First-principles data

Fe2O3, (100) surface slab, ~10 Å thick, outermost Fe replaced by Co
functional: PBEsol
calculated band gap: 0.00 eV

IrAsTe (Pca21), (010) surface, 12.3 Å film
functional: HISS+SOC
calculated band gap: 1.39 eV

Zr2Ag3 (I4/mmm)
functional: r²SCAN
calculated band gap: 0.00 eV

Fr2NiCl6 (Fm-3m)
functional: HISS+SOC
calculated band gap: 2.63 eV